Computed values

The reaction H* → H(g) (desorption of a radical) at a surface Al atom on otherwise adsorbate-free AlAs(110) surface (a neighbouring As bears nothing, 1.36 nm² cell) was studied in HSE06-D3(BJ)//r2SCAN+rVV10 (remark: not checked against measurements), where its desorption energy equals 1.54 eV.